DFT results

- Li4Sr3Sb4 (space group Immm, No. 71), r2SCAN-optimized geometry with lattice parameters a < b < c: PBEsol + Boltzmann transport with a constant mean free path (remark: the same calculation in r2SCAN missed its lab check; without dispersion, so weakly bound layers or chains may lie too far apart; a component's sign depends on the scattering that is assumed; so anisotropic that a polycrystal's value can lie far from the mean) ordinary weak-field Hall coefficient at 295 K (negative if electron-like) (field along a) 46.4 ×10⁻¹⁰ m³/C, ordinary weak-field Hall coefficient at 295 K (negative if electron-like) (field along b) 127 ×10⁻¹⁰ m³/C, ordinary weak-field Hall coefficient at 295 K (negative if electron-like) (field along c) 23.0 ×10⁻¹⁰ m³/C, ordinary weak-field Hall coefficient at 295 K (negative if electron-like) (averaged over directions) 65.3 ×10⁻¹⁰ m³/C
- Rh3Te2 (space group Cmcm, No. 63), geometry optimized at the r²SCAN level, axis convention a < c < b: r2SCAN + spin-orbit coupling + Boltzmann transport with a constant mean free path (remark: the same calculation in r2SCAN missed its lab check; the mean Hall coefficient's sign depends on the scattering that is assumed; so anisotropic that a polycrystal's value can lie far from the mean) ordinary weak-field Hall coefficient at 295 K (negative if electron-like) (field along a) -4.23 ×10⁻¹⁰ m³/C, ordinary weak-field Hall coefficient at 295 K (negative if electron-like) (field along b) 1.27 ×10⁻¹⁰ m³/C, ordinary weak-field Hall coefficient at 295 K (negative if electron-like) (field along c) 1.71 ×10⁻¹⁰ m³/C, ordinary weak-field Hall coefficient at 295 K (negative if electron-like) (averaged over directions) -0.416 ×10⁻¹⁰ m³/C